Simulation summary

LiTcO4·3H2O in P63mc | HSE | calculated energy gap 5.05 eV